First-principles data

Crystal & Space group & System & Method & Remark & Result \\
\hline
polar orthorhombic (Pca21) Hf0.5Zr0.5O2 with Ti on 12.5% of the cation sites & - & (001)-oriented film at +2% biaxial strain, single Hf14Zr14Ti4O64 special quasirandom structure & r²SCAN+rVV10 & - & average Bader charge of Ti 2.36 e; average Bader charge of Hf 2.73 e; average Bader charge of Zr 2.69 e; average Bader charge of O -1.33 e \\
polar orthorhombic (Pca21) ZrO2 with Ti on 6.25% of the cation sites & - & (001)-oriented film at +3% biaxial strain, single Zr30Ti2O64 special quasirandom structure & r²SCAN+rVV10 & - & average Bader charge of Ti 2.35 e; average Bader charge of Zr 2.69 e; average Bader charge of O -1.34 e \\
antipolar orthorhombic (Pbca) Hf0.5Zr0.5O2 with Ti on 6.25% of the cation sites & - & clamped to the polar phase's (111) plane at -1% biaxial strain, in its own lowest orientation, one quasi-random Hf15Zr15Ti2O64 cell & r²SCAN+rVV10 & - & average Bader charge of Ti 2.36 e; average Bader charge of Hf 2.73 e; average Bader charge of Zr 2.69 e; average Bader charge of O -1.34 e \\
polar orthorhombic (Pca21) Hf0.5Zr0.5O2 with Ti on 6.25% of the cation sites & - & relaxed lattice parameters and positions (zero stress), one Hf15Zr15Ti2O64 SQS, no configurational averaging & r²SCAN+rVV10 & - & average Bader charge of Ti 2.36 e; average Bader charge of Hf 2.73 e; average Bader charge of Zr 2.69 e; average Bader charge of O -1.34 e \\
polar orthorhombic (Pca21) HfO2 with Ti on 6.25% of the cation sites & - & ε_xx = ε_yy = -3% referred to the polar phase's (001) plane, this phase's own lowest-energy orientation, one SQS realization, Hf30Ti2O64 & r²SCAN+rVV10 & - & average Bader charge of Ti 2.36 e; average Bader charge of Hf 2.73 e; average Bader charge of O -1.35 e \\
tetragonal (P42/nmc) HfO2 with Ti on 12.5% of the cation sites & - & clamped to the polar phase's (001) plane at -2% biaxial strain, in its own lowest orientation, one quasi-random Hf28Ti4O64 cell & r²SCAN+rVV10 & the tetragonal cell is distorted, and is tetragonal only on average & average Bader charge of Ti 2.34 e; average Bader charge of Hf 2.73 e; average Bader charge of O -1.34 e \\
antipolar orthorhombic (Pbca) HfO2 with Ti on 3.12% of the cation sites & - & stress-free, one quasi-random Hf31TiO64 cell & r²SCAN+rVV10 & - & average Bader charge of Ti 2.36 e; average Bader charge of Hf 2.73 e; average Bader charge of O -1.36 e \\
TiAlN2 & I41/amd & - & r2SCAN & - & average Bader charge of Ti 1.82 e; average Bader charge of Al 2.46 e; average Bader charge of N -2.14 e \\